Computed values

Q: What does RS-DDH give for a neutral Li vacancy (site 2 of 5) in Li8TeSe3O16 (P2) (28-atom cell)?
A: The calculated widest DOS gap near the Fermi level E$_F$ is 3.147 eV, the calculated ε(lowest unoccupied) − ε(highest occupied) is 3.147 eV, the M$_{tot}$ per cell is 1 μ_B and the highest spin magnetic moment among all atomic sites is 0.691 μ_B.